Calculations on RuRh$_{3}$ in I4/mmm with r2SCAN yield a ρ$_{calc}$ of 12.46 g/cm3, an avg. NN distance r$_{NN}$ of 2.679 Å, a unit-cell edge length a of 3.789 Å, a lattice constant c of 7.607 Å and a mean Rh-site bond distance (CN = 12) of 2.683 Å.